Computed values

[DFT (PBEsol)] Ge7Si3 (No. 8), neutral Va_Si defect (site 3 of 3), cell size N_atoms = 30: average nearest-neighbor outward relaxation at the defect site = -0.400 Å, largest displacement of a host atom = 0.686 Å
[WC] HfTi2VO8 (Cm): maximum local spin moment = 0.920 Bohr magnetons
[SevenNet-0 (machine-learned potential)] Sc4InN5 (No. 12), O_N defect (next to 2 In and 4 Sc), on 1 of 15 sublattice sites: substitution energy = -2.7 eV
[DFT (PBE)] BaCd2SbBi (No. 156) (remark: doubtful): electronic density of states near the Fermi level (within about 0.2 eV) = 0.064 states/eV per atom
[PET-OMat-S (machine-learned potential)] D022-TiGa3(1 0 0) surface, 3.7 Å thick layer: γ_surf = 1.3 J/m2
[PET-OMat-S (machine-learned potential)] Ga3AlP4 (No. 115), As_P defect (next to 4 Ga), on 1 of 16 sublattice sites: substitution energy = 0.2 eV
[DFT-LDA] Al2InGaO6 (No. 146): E_f = -2.7 eV per atom
[SevenNet-l3i5 (machine-learned potential)] Sc2In3AlN6 (No. 6), neutral Va_Sc defect (site 1 of 2), 24-site supercell, all Δμ = 0 relative to the elemental phases: ΔEf = 6.7 eV